First-principles data

With HISS, we obtain for oxygen vacancy near the a-ZrO2/a-Al2O3 interface (2.0 Å deep in the a-ZrO2 layer measured from interface 1, bonded to 3 Zr) (remark: one site in one model; the glass itself may hold the carrier; the defect moves or rebonds away from this site; not converged with the cell's size; a lower structure may be missing; the same calculation in HSE06 missed its lab check) a transition level above valence band of amorphous ZrO2 (+2/0) of 4.90 eV.